Computed values

With HSE06, we obtain for a sodium substitutional on gallium in hexagonal GaN (charge 0, spin 1, about Cs symmetry, nucleus: Ga with 4 N at 1.93 to 1.96 Å, 1.96 Å from the atom with the most spin, mean of 2 alike) (remark: the isotropic part lacks core polarization) a ⁶⁹Ga A-tensor eigenvalue of least magnitude of -43.8 MHz, a ⁶⁹Ga principal hyperfine coupling constant (second largest in magnitude) of -46.7 MHz and a ⁶⁹Ga A-tensor eigenvalue of largest magnitude of -48.4 MHz. Calculations on a gallium monovacancy in beta-Ga<sub>2</sub>O<sub>3</sub> (No. 12) (charge +2, spin 3/2, on the Ga site with 4 O at a mean 1.84 Å, about C1 symmetry, nucleus: Ga with 4 O at 1.83 to 1.87 Å, 6.17 Å from the atom with the most spin, mean of 2 alike) with HSE06 (remark: a lower, rearranged state exists; the state is in doubt; the ground state is unsure; the isotropic part lacks core polarization) yield a ⁶⁹Ga A-tensor eigenvalue of least magnitude of -15.3 MHz, a ⁶⁹Ga principal hyperfine coupling constant (second largest in magnitude) of -16.2 MHz and a ⁶⁹Ga A-tensor eigenvalue of largest magnitude of -16.3 MHz. Calculations on an indium monovacancy complexed with hydrogen in an interstitial position in ZnGaInO<sub>4</sub> (No. 10) (Ga and Zn ordered in rows, charge -1, spin 1/2, on the In site with 6 O at a mean 2.19 Å, about Cs symmetry, nucleus: Ga with 5 O at 1.87 to 2.20 Å, 4.63 Å from the atom with the most spin, mean of 2 alike) with HSE06 (remark: the isotropic part lacks core polarization) yield a ⁶⁹Ga A-tensor eigenvalue of least magnitude of -2.38 MHz, a ⁶⁹Ga principal hyperfine coupling constant (second largest in magnitude) of -3.16 MHz and a ⁶⁹Ga A-tensor eigenvalue of largest magnitude of -3.26 MHz.